Computed values

When platinum in an interstitial position in TaSi$_{2}$ (#180) is calculated with r2SCAN, the QTAIM atomic charge q(Pt) is -3.06 e, the local magnetic moment on Pt is 0.0 μB, the trace of the relaxation volume tensor is 26.8 Å3, the closest Pt-Si contact is 2.22 Å and the closest Pt-Ta contact is 2.74 Å.